Calculated properties

We ran DFT-PBEsol on Si$_{2}$CN$_{4}$ (Aea2) (+1% equibiaxial strain in (001)) and found that its mean electron effective mass is 1.04 electron masses. We ran PBE0@PBE on NaO$_{3}$Br (P2$_{1}$3) and found that its theoretical smallest direct gap is 6.934 eV. We ran DFT-PBE on Ge$_{3}$Si$_{7}$ (Cm) (+1% equibiaxial strain in (100)) and found that its hole mass (harmonic mean over directions) is 0.171 m_e, its energy relative to the unstrained cell is 2.372 meV/atom and its mean in-plane stress, positive in tension is 1.760 GPa. We ran rVV10 on Al$_{2}$NCl (P3m1) (at a pressure of 2 GPa) (remark: doubtful) and found that its density of states within about 0.4 eV of the Fermi level is 0.146 states/eV per atom. When rhombohedral LaAlO$_{3}$ (R$\bar{3}$c) (+1% equibiaxial strain in (11$\bar{2}$0)) is calculated with DFT (LDA), the strain normal to the (11-20) plane is -0.787 %. We ran DFT (LDA) on the cesium potassium tin chloride CsKSnCl$_{6}$ (P4$_{2}$/mmc) (remark: doubtful: it includes the strain energy of another functional's geometry) and found that its formation energy is -1.8 eV per atom. When the cobalt iridium nickel silicide CoIrNi$_{2}$Si$_{4}$ (Pm) is calculated with DFT (LDA) (remark: doubtful: it includes the strain energy of another functional's geometry), the formation energy is -0.6 eV per atom. We ran r2SCAN+D3(BJ) on NbWMo2S8 (Pmm2) (-3% biaxial strain in the (010) plane) and found that its longest distance from S to its first shell of neighbours is 2.431 Å and its strain normal to the (010) plane is 1.001 %.